Simulation summary

Q: What does r2SCAN give for a Ta–vacancy defect pair (Ta_Hf–Vac_O) in ordered Hf0.5Zr0.5O2 (Pc) (alloy in an ordered configuration) (remark: some electrons of Ta_Hf–v_O(-5) may be the host's own; Ta_Hf–v_O(-5) may not be converged)?
A: The metastable transition level above valence band (-4/-5) is 4.73 eV.

Task: estimate the r2SCAN result for a La–Sn defect pair (La_Hf–Sn_Hf) in m-HfO2.
Answer: metastable transition level above valence band (-1/-2) 4.30 eV and metastable transition level above valence band (-2/-3) 3.65 eV

Q: What does r2SCAN give for a C–N defect pair (C_Al–N_O) in alpha-Al2O3 (remark: C_Al–N_O(+4) has rearranged away from the named sites)?
A: The metastable transition level above valence band (+4/+3) is 0.82 eV.

Q: What does r2SCAN give for C on O's site next to Hf on Zr's site in monoclinic ZrO2 (P21/c) (remark: C_O–Hf_Zr(+6) may not be converged)?
A: The metastable transition level above valence band (+6/+5) is 2.25 eV.